Ba2Rh4Ga2AsP (Amm2) was studied in HSE06, where its K0 equals 70 GPa.
Within Stillinger-Weber (force field), Cd2Hg2ZnTe5 (Imm2) is found to have a K0 of 44 GPa.
Within GGA-PBEsol, TaAuCuZn (F-43m) is found to have a K0 of 181 GPa.
V3Ru2Ir (C2/m) was studied in GGA-PBEsol, where its K0 equals 276 GPa.
Cr6ZnSi (P4/mmm) was studied in PET-OMat-S (machine-learned potential), where its K0 equals 112 GPa.
Within GGA-PBEsol, ordered HfSn0.5Ge0.5O4 (Cmm2) is found to have a K0 of 213 GPa.
Within rVV10, ordered BiClI1.5Br0.5 (P1) is found to have a K0 of 11 GPa.
Within MACE-MPA-0 (machine-learned potential), Hf2Si3C5 (I-4m2) is found to have a K0 of 178 GPa.
Within GGA-PBEsol, TiHfNbIr (F-43m) is found to have a K0 of 192 GPa.
MnCo (P-6m2) was studied in PET-OMAD-S (machine-learned potential), where its K0 equals 292 GPa.
GeSi6C7 (R3m) was studied in PET-OMAD-S (machine-learned potential), where its K0 equals 208 GPa.
LiHfIrSi (F-43m) was studied in GGA-PBEsol, where its K0 equals 178 GPa.